formula  space group  case  method  remark  total spin magnetic moment of the cell [μ_B]  highest spin magnetic moment among all atomic sites [μ_B]
magnesium silver indium sulfide (Mg₂AgInS₄)  I4̄2m, tetragonal  Bi substitutional on Mg, 1 in every 10 substituted  r²SCAN  doubtful: the moment doesn't fit the electron count, so bands are partly filled on this k-mesh  0.750  0.197
vanadium niobium oxide (VNbO₄)  C2/c, monoclinic  Pb substitutional on vanadium, 1 in every 4 substituted  AM05  -  5  1.722